According to ωB97M-V/SMD//B3LYP-D4, the aqueous species Si(OSiH3)F2–OSiH3 (dash indicates the target bond, before onset of attack) has a Wiberg bond order (WBO) of the silicon–oxygen bond to the leaving group of 0.78, an IAO charge on the central Si atom of 2.09 e, an IAO-derived partial atomic charge on the O being displaced of -1.02 e, a HOMO level of -11.351 eV and a lowest virtual orbital energy εL (possibly a diffuse state) of 0.655 eV.